[HSE06] monoclinic Sr2HfZrO6 [P21/c]: calculated lowest direct bandgap = 5.60 eV